ordered H2Mg0.5Cd0.5O2 [C2/m] was studied in r²SCAN+rVV10, where its electron effective mass equals 0.38 m_e.
titanium tin sulfide (TiSn2S6) [C2/m] was studied in r²SCAN+D3(BJ), where its electron effective mass equals 1.13 m_e.
Within r²SCAN, Li2Ag2SO [Immm] is found to have an electron effective mass of 0.36 m_e.
Within PBE+D3, ordered Mg2Sn0.5Si0.5O4 [F-43m] is found to have an electron effective mass of 0.33 m_e.
Li4H8O4I2BrCl [Pm] was studied in PBEsol, where its electron effective mass equals 0.36 m_e.
Within r²SCAN+rVV10, a two-dimensional crystal of gold iodide (AuI) [P42/ncm] (number of layers: 2) is found to have an electron effective mass of 0.73 m_e.
Within r²SCAN+D3(BJ), a two-dimensional crystal of HfSSe [P2/m] (1 layer thick) is found to have an electron effective mass of 0.36 m_e.
Within revTPSS, FeTeS [Pmn21] is found to have an electron effective mass of 0.41 m_e.
YTaBr5Cl3 [P1] was studied in PBE+D3(BJ), where its electron effective mass equals 1.94 m_e.
Within RPBE, NaAg3I4 [P-43m] is found to have an electron effective mass of 0.27 m_e.
A two-dimensional crystal of rhombohedral SbI3 (1 layer thick) was studied in r²SCAN+D3(BJ), where its electron effective mass equals 0.43 m_e.
Within PBEsol, Pb4SnS2Te3 [R-3m] (remark: doubtful: the gap is so narrow that the bands may be inverted) is found to have an electron effective mass of 0.11 m_e.
A sheet of Ti2N2ClBr [Pmm2] (1 layer) was studied in LDA, where its electron effective mass equals 0.17 m_e.
Within r²SCAN, potassium silver titanium telluride (K2Ag2TiTe4) [P42/mcm] is found to have an electron effective mass of 1.01 m_e.
Ge3N4 [I-43d] was studied in revTPSS, where its electron effective mass equals 0.20 m_e.
In3Ga3As2P4 [Cm] was studied in PBE, where its electron effective mass equals 0.05 m_e.
Within r²SCAN, TiSnGeSiO8 [P1] is found to have an electron effective mass of 0.92 m_e.
ordered Hg0.5Zn0.5S0.5Se0.5 [R3m] was studied in LDA (remark: doubtful: the gap is so narrow that the bands may be inverted), where its electron effective mass equals 0.03 m_e.
A two-dimensional crystal of cadmium chloride (CdCl2) [R-3m] (number of layers: 3) was studied in r²SCAN+D3(BJ), where its electron effective mass equals 0.40 m_e.
indium gallium aluminum phosphide (In3Ga2AlP6) [Pm] was studied in revTPSS, where its electron effective mass equals 0.10 m_e.
Within PBE, ordered YSc1.5Al0.5InN4 [Pmm2] is found to have an electron effective mass of 0.34 m_e.
ScInGe2O7 [C2] was studied in r²SCAN, where its electron effective mass equals 0.39 m_e.
ZnCl2 [Pna21] was studied in LDA, where its electron effective mass equals 0.39 m_e.
A two-dimensional crystal of 6R-PbI2 (number of layers: 2) was studied in r²SCAN+rVV10, where its electron effective mass equals 0.27 m_e.
Within rev-vdW-DF2, Ge2PBr [Pmn21] is found to have an electron effective mass of 0.37 m_e.
Ge2SnN4 [R3m] was studied in rVV10, where its electron effective mass equals 0.09 m_e.
Within PBE+D3(BJ), ordered BiSbSe0.5S1.5Te [Pm] is found to have an electron effective mass of 0.15 m_e.
tin tungsten oxide (SnWO5) [Cm] was studied in PBEsol, where its electron effective mass equals 1.65 m_e.
Within AM05, Cu2AgTeS3Cl [Cm] (remark: doubtful) is found to have an electron effective mass of 0.40 m_e.
Na2SbNbO6 [Fm-3m] was studied in r²SCAN, where its electron effective mass equals 0.35 m_e.
Within PBE+D3, Cd8Zn4Se3S5Te4 [P1] is found to have an electron effective mass of 0.10 m_e.
SnSi5C6 [Pm] was studied in PBE, where its electron effective mass equals 0.29 m_e.